DFT results

We ran DFT-HSE06 on a vacancy of O in hexagonal La2O3 (P-3m1) (charge -2, spin 1, on the O site with 4 La at a mean 2.39 Å, about C3v symmetry, nucleus: La with 7 O at 2.36 to 2.78 Å, 5.43 Å from the atom with the most spin, mean of 3 alike) (remark: hardly checked against measurements for such a metal; the orbital term is left out, and may be large; the isotropic part lacks core polarization) and found that its principal ¹³⁹La hyperfine value (smallest in size) is -5.52 MHz, its principal ¹³⁹La hyperfine value (middle in size) is -8.66 MHz and its principal ¹³⁹La hyperfine value (largest in size) is -9.13 MHz.